Simulation summary

La3Mg4Sn4 [Immm] by PBEsol -> magnetization M 0.00 μB per atom
cubic Bi5S8 [#216] by r2SCAN+rVV10 (remark: the magnetic order is undecided) -> magnetization M 0.07 μB per atom
Pb5Bi2S8 [Cmcm] by r²SCAN -> magnetization M 0.00 μB per atom
cubic PbZrO3 [#221] by HSE06 -> magnetization M 0.00 μB per atom
tetragonal ZnAl2SiN4 [#121] by r²SCAN -> magnetization M 0.00 μB per atom
triclinic Ag2W2O7 [#2] by r²SCAN -> magnetization M 0.00 μB per atom
delta′-NbN by r²SCAN -> magnetization M 0.00 μB per atom
orthorhombic Nd2AgSe [#63] by r2SCAN+rVV10 (remark: 4f moments left out) -> magnetization M 0.00 μB per atom